Simulation summary

| compound | case | functional | intrinsic atomic orbital (IAO) charge of the Cr atom [e] | mean intrinsic atomic orbital charge per acetate ligand [e] | average H2O ligand charge (IAO) [e] | partial charge on the most positive H atom from intrinsic atomic orbital analysis [e] | Cr spin population |
|---|---|---|---|---|---|---|---|
| [Cr(C₂H₃O₂)₂(H₂O)₄]⁺ dissolved in water | octahedral, quartet, ligand bound by 2 carboxyl O; ligand, in any protonation state: acetate | ωB97M-V/SMD//B3LYP-D4 with no outer waters | 1.56 | -0.57 | 0.15 | 0.447 | 2.93 |